Calculated properties

Calculations on CH3N(CH2)CH2CN(CH3)CH3* dissociation to CH3N(CH)CH2CN(CH3)CH3* + H* at the (111) surface of nickel with rev-vdW-DF2 yield a length of the breaking C-H bond in the transition state of 1.64 angstrom, a magnitude of the imaginary vibrational wavenumber at the saddle point, slab kept rigid of 884 cm^-1, a transition-state net Bader charge of the adsorbate of -0.58 e and a ZPE difference between transition state and initial state of -0.16 eV.